1. amorphous HfO2 with 6.7 F per nm², surface Hf atom (bonded to 3 O and 3 F, and to S of the adsorbate; 2.7 Å below the adsorbate-free surface's top heavy atom) beside intact adsorbed EtSH, coverage 0.84 per nm²: PBEsol ΔSCF on r2SCAN+rVV10 geometries (remark: its lab check passed, but had no case like this; one small patch, and a learned potential made the glass; the surface is metastable, as it has a lower form; less sure for a transition metal in a compound) Hf 4f7/2 chemical shift referenced to the substrate's own Hf 4f7/2 line 0.58 eV
2. formation of [Y(C2H3O2)2(H2O)5]⁺ from [Y(C2H3O2)(H2O)6]²⁺ and C2H3O2⁻ with release of H2O in aqueous solution, ligand, in any protonation state: acetate: PBE0-D3(BJ)/SMD//B3LYP-D4 with no outer waters (remark: the same calculation in ωB97M-V/SMD missed its lab check; the method's mean absolute error on like measurements is 10.0 log units) log stability constant (log₁₀ K) at 25 °C 7.1
3. tetragonal STO (I4/mcm), silver at the titanium position (Ag_Ti), charge -1, spin 1, about C1 symmetry, nucleus: O with 1 Ti at 1.88 Å, 1 Ag at 2.08 Å and 4 Sr at 2.59 to 2.92 Å, 2.08 Å from the atom with the most spin, mean of 3 alike: r2SCAN on HSE06 geometries (remark: some of the distortion may be the host's own; in a test radical the isotropic part was over 25% off the all-electron value) a_iso(¹⁷O) -40.7 MHz, ¹⁷O anisotropic HFCC A_aniso (A∥ = A_iso + 2A_aniso) -14.5 MHz
4. La2Si2O7 with an amorphous structure, reaction La-O + NH3 → La-NH2 + H-O of one molecule with one La-O bond, at one 2.64 Å bond picked as typical, with the attacked La bonded to 8 O, and the leaving O to 1 Si and 3 La at angles of 94°, 98° and 113° to the bond: r2SCAN on r2SCAN+rVV10 geometries (remark: barely checked against measurements; a learned potential made the glass; other bonds change too; probably about 0.2 eV too low, to judge by coupled cluster on molecules; the search is unsure in glasses with a metal; the attacked bond doesn't fully break; a higher saddle may lie on the way) transition state energy ETS (referenced to the free gas and pristine glass) 1.99 eV, ΔE‡ relative to the molecule's lowest minimum beside the bond 1.57 eV
5. (110) surface of niobium carrying 7.3 F per nm² on the terrace, etch step *NbF3 + *F → NbF4(g) (the Nb is an adatom, and takes F from the terrace), 1.23 nm² cell: RPBE//r2SCAN+rVV10 (remark: not checked against measurements; the saddle may be that of another motion) Ea 0.39 eV, reverse barrier height referenced to the adsorbed products 0.45 eV
6. Ru(0001), with a quarter layer of O in hcp hollows (2×2), recoil ejection of O from the surface, kick 50° from the outward normal at a random open azimuth to the O atom, which has 3 O-Ru bonds to the surface and is outermost, 1.01 nm² cell at 0 K, one trajectory after a recoil of 13.49 eV: r2SCAN molecular dynamics site-projected magnetic moment of the O (atomic spheres) at 6.48 fs 0.00 Bohr magnetons, site-projected magnetic moment of the O (atomic spheres) at 14.29 fs 0.69 Bohr magnetons, site-projected magnetic moment of the O (atomic spheres) at 25.42 fs 1.14 Bohr magnetons, site-projected magnetic moment of the O (atomic spheres) at 41.81 fs 1.38 Bohr magnetons, site-projected magnetic moment of the O (atomic spheres) at 60.58 fs 1.49 Bohr magnetons
7. HZO (HfZrO4) (Pc), oxygen–zirconium divacancy (V_O–V_Zr), on the O site with 2 Hf + 2 Zr neighbours at a mean 2.19 Å, net spin 0 μB at charge +2 and 1 μB at charge +1, in a metastable form at charge +1: r²SCAN (remark: a lower electronic state was found; one vibration describes it poorly; from an extrapolated curve; such values missed their lab check) HR factor, q = +1, starting at the q = +2 geometry 120
8. amorphous Ga-Zn oxide (Ga:Zn = 1:5), O atom (bonded to 1 Ga and 3 Zn at 1.85 to 2.04 Å), defect-free, quenched sample 5: HSE06 on r2SCAN geometries (remark: such values missed their lab check; a learned potential made the glass) ¹⁷O quadrupole coupling constant (C_Q) -2.49 MHz
9. amorphous In-Zn oxide (In:Zn = 2:1), O atom (neighbours In at 2.16 Å (which has 5 O), In at 2.16 Å (6 O), In at 2.22 Å (5 O), In at 2.41 Å (6 O); 2.7 Å from the defect) at interstitial H (charge -1; as H on metal; nearest metals In at 1.9 Å, In at 1.9 Å, In at 2.5 Å, In at 3.1 Å and In at 3.4 Å): r²SCAN (remark: not checked against measurements; a learned potential made the glass; the structure isn't a minimum in HSE06; usually not the lowest form at this charge; includes a lasting rearrangement of the glass; without the cell's charged background, about 0.2 eV higher per unit of positive charge; with the core hole its sign may differ) initial-state O 1s core-level binding energy shift relative to the O average in the defect-free film -0.48 eV, defect-induced initial-state shift in the O 1s binding energy of the same atom -0.28 eV
10. iridium monosilicide (IrSi) (Pnma), free-standing [010] nanowire (d = 1.05 nm), 20 atoms per repeat, as Ir10Si10: PBEsol on rescaled r2SCAN geometries (remark: this method missed its lab check on elements' work functions) work function 4.76 eV
11. zinc-blende boron phosphide (F-43m), gold in an interstitial position (Au_i), in the growth that favours it most, with chemical potentials relative to the elements of 0 eV for Au: r2SCAN with HSE06 band edges (remark: a lower state may be missing; not converged with the cell's size; not checked against measurements) E_form at the VBM (q = -1) 11.00 eV
12. aqueous reaction of water with the SiO2 model cluster Si(OH)3-OSi(OH)2F that breaks the Si–O bond, 3 further explicit waters, in pure water, associative path: r2SCAN-D4/SMD//B3LYP-D4 (remark: this method missed its lab check; the change with temperature is unreliable) log10(k_Eyring/s⁻¹) per bond at 80 °C in pure water 1.8, log10(k_Eyring/s⁻¹) per bond at 160 °C in pure water 1.9